Be3Te4Zn (I-42m, #121) | r²SCAN+rVV10 | density ρ: 5.25 g/cm^3 | formation energy ΔEcp relative to the most competing phases: 9 meV/atom | E_coh: 3.38 eV per atom
Rb2S2 (P-62m) | r²SCAN+rVV10 | density ρ: 2.88 g/cm^3 | formation energy ΔEcp relative to the most competing phases: -33 meV/atom | E_coh: 3.06 eV per atom [experiment: Rb2S2 (phase not stated): density 2.79 g/cm³]
C2CoN2S2 (C2/m, #12) | r²SCAN+U | density ρ: 2.39 g/cm^3 [experiment: density 1.955 g/cm³]
Fe2Co2Al (I4/mmm) | DFT (r2SCAN) | density ρ: 7.40 g/cm^3 | formation energy ΔEcp relative to the most competing phases: 31 meV/atom | E_coh: 4.76 eV per atom | N(EF): 0.34 per eV per atom